Simulation summary

Si7C (space group R3)
functional: PBE
heat of formation: 0.3 eV atom⁻¹

cubic boron phosphide, (110) slab, 20.9 Å thick layer
functional: PBE
electron affinity: 5.1 eV